DFT results

Q: What does DFT (r2SCAN) give for Ba2Bi2Pb in Cmc21?
A: The hole mass (harmonic mean over directions) is 0.247 m_e.

Task: estimate the DFT-PBEsol result for LiLuRhSb in F-43m.
Answer: energy of formation -0.8 eV per atom

Task: estimate the DFT-PBEsol result for Cr2N5TiW2 in P3m1 (+2% equibiaxial strain in (0001)).
Answer: lattice constant a 2.853 Å, lattice constant c 13.40 Å, density 10.36 g/cm³, mean distance to the nearest neighbour 2.107 Å, shortest distance from Ti to its first shell of neighbours 2.134 Å and longest distance from Ti to its first shell of neighbours 2.189 Å

Task: estimate the DFT-PBEsol result for S4Te3Y4 in C2/m.
Answer: energy of formation -1.8 eV per atom